With LAK, we obtain for As2S2SiV2 in P-6m2 a ΔH_f of -0.08 eV per atom.
Calculations on TaIr7 intermetallic in Fm-3m with rSCAN (remark: doubtful: it includes the strain energy of another functional's geometry) yield a ΔH_f of -0.31 eV per atom.
With BLYP, we obtain for Ga3AlSbAs3 in P3m1 a volume per atom of 27.0 A^3/atom.
Calculations on C2CdN2Se2 in P21/c with r2SCAN+D3(BJ) yield a ΔH_f of 0.20 eV per atom.
Calculations on Ru2IrCo3Ni2 intermetallic in Pmmm (+1.5% (001) biaxial strain, out-of-plane dimension fixed) with PET-OMat-S (machine-learned potential) yield a strain energy of 7.970 meV atom⁻¹ and an average in-plane stress (σ_xx + σ_yy)/2 (tensile > 0) of 6.781 GPa.
Calculations on Fe2Ge2Mg2N in C2/m (biaxially strained by +0.5% in the (010) plane) with r2SCAN yield a density of states within about 0.2 eV of the Fermi energy of 0.496 states/eV per atom, a strain energy of 0.268 meV atom⁻¹ and an average in-plane stress (σ_xx + σ_yy)/2 (tensile > 0) of 0.603 GPa.
With HSE06, we obtain for Cd4Hg2S3Se3 in P3m1 (using the Hg2Zn4S3Se3 cell parameters) a nearest-neighbor distance averaged over all atoms of 2.462 Å and an average distance from the Cd site to its 4 nearest neighbors of 2.485 Å.
Calculations on Cu2InNaSe4Ti in P-42m (using the Cu2AgInTiSe4 cell parameters) with r2SCAN yield an average electron effective mass of 0.77 mₑ.
Calculations on GaSeTeTl in P-6m2 (biaxially strained by -3% in the (0001) plane) with HSE06+D3(BJ) yield a theoretical band gap E_g of 0.00 eV.
Calculations on the molybdenum ruthenium silicide MoRuSi in Pnma with r2SCAN yield a volume per atom of 13.9 A^3/atom.
Calculations on C4Ge2Pb3Ta3 in Pmm2 with r2SCAN yield a theoretical band gap E_g of 0.00 eV.
Calculations on ordered Mg0.5Zn0.5LaIn in Immm with optB86b-vdW (remark: doubtful: it includes the strain energy of another functional's geometry) yield a ΔH_f of -0.35 eV per atom.
Calculations on TaMo3 intermetallic in Immm (+2% strain applied along the [001] axis) with r2SCAN yield a volume per atom of 16.3 A^3/atom.
Calculations on Ge2MoNb2Si4 in C2 (under an applied pressure of 6 GPa) with rVV10 yield a density of states within about 0.2 eV of the Fermi energy of 0.352 states/eV per atom.
With PBEsol+DMFT, we obtain for the lead copper oxide PbCu2O3 in Cmmm a theoretical band gap E_g of 1.20 eV.
Calculations on the calcium mercury aluminum germanide CaHgAl4Ge2 in R-3m with r2SCAN yield a volume per atom of 21.0 A^3/atom.
With OFR2, we obtain for Nb3SeTe in Cmcm (remark: doubtful) a density of states within about 0.2 eV of the Fermi energy of 0.495 states/eV per atom.
Calculations on the magnesium cadmium zinc oxide MgCdZn4O6 in P3 with MACE-MPA-0 (machine-learned potential) yield a single-crystal elastic constant C44 of 30.37 GPa, a polycrystalline Poisson's ratio ν (Hill average) of 0.366, an isotropic aggregate V_P of 5.524 km s⁻¹, a transverse elastic wave velocity in the polycrystal of 2.540 km s⁻¹ and a Debye temperature derived from elastic moduli of 362.2 K.
Calculations on Zr2CoNi intermetallic in Amm2 (-1% strain applied along the [001] axis) with TPSS yield a density of states within about 0.2 eV of the Fermi energy of 0.852 states/eV per atom and an average Fermi velocity of 2.991 10⁵ m/s.
Calculations on BrHIY in P-3m1 with PET-MAD-S 1.6+D3(BJ) (machine-learned potential) yield a Hill shear modulus of 18.69 GPa, a VRH Young's modulus of 46.14 GPa, a single-crystal elastic constant C11 of 99.75 GPa, a single-crystal elastic constant C12 of 24.51 GPa, a single-crystal elastic constant C13 of 5.39 GPa and a single-crystal elastic constant C33 of 33.54 GPa.
With vdW-DF-cx, we obtain for C13H16Ru in P212121 (under an applied pressure of 4 GPa) an average electron effective mass of 4.00 mₑ.
With PBEsol, we obtain for SrNa2SiTe4 in I222 a lowest zone-center optical phonon frequency (negative if imaginary) of -27.16 cm^-1.
Calculations on LaCuGe in P-6m2 (-0.75% biaxial strain in the (0001) plane) with HSE06 yield a volume per atom of 22.0 A^3/atom.
With r2SCAN, we obtain for CeFN in R-3m a single-crystal elastic constant C13 of 94.70 GPa, a single-crystal elastic constant C33 of 201.9 GPa, a single-crystal elastic constant C44 of 70.67 GPa, a polycrystalline Poisson's ratio ν (Hill average) of 0.299, an isotropic aggregate V_P of 5.752 km s⁻¹ and a transverse elastic wave velocity in the polycrystal of 3.079 km s⁻¹.
Calculations on a 2D sheet of niobium disulfide (NbS2) with PBEsol (remark: without LO-TO splitting) yield a highest optical phonon frequency at Γ of 403 cm^-1.
With PBEsol, we obtain for Be3Hg2S4Se in I-4m2 an average electron effective mass of 0.18 mₑ.
Calculations on MnNi5Al intermetallic in P4/mmm with r2SCAN (remark: not the ground state; doubtful) yield a Hill shear modulus of 52.40 GPa, a VRH Young's modulus of 141.2 GPa, a single-crystal elastic constant C11 of 274.1 GPa, a single-crystal elastic constant C12 of 64.67 GPa, a single-crystal elastic constant C13 of 138.6 GPa and a single-crystal elastic constant C33 of 167.8 GPa.
With LDA, we obtain for the zirconium tantalum tin sulfide ZrTaSnS6 in Cm (biaxially strained by -0.5% in the (001) plane) a density of states within about 0.2 eV of the Fermi energy of 0.258 states/eV per atom.
With MACE-MPA-0 (machine-learned potential), we obtain for the scandium palladium arsenide ScPd5As in P4/mmm a volume per atom of 16.4 A^3/atom.
Calculations on CaO3Sb in R-3 with HLE17 yield an average electron effective mass of 0.50 mₑ.
With WC, we obtain for ordered Ba0.5Sr0.5PbTe2 in P2/m a theoretical band gap E_g of 1.47 eV.
With PBEsol0, we obtain for ordered InAl0.5Ga0.5Se3 in P1 (ε = +2.25% along [001], all other strain components zero) a theoretical lowest direct bandgap of 2.533 eV.